- Ca2CuFeO3Se (100) surface (P4/nmm, #129), 5.7 Å thick: HSE03 highest spin moment of any atom 3.927 Bohr magnetons
- V3Cr4 (R-3, #148), Mn atom occupying a Cr lattice site (next to 8 Cr), 1 in every 16 substituted: DFT (LDA) (remark: doubtful: it includes the strain energy of another functional's geometry) energy of substitution -0.22 eV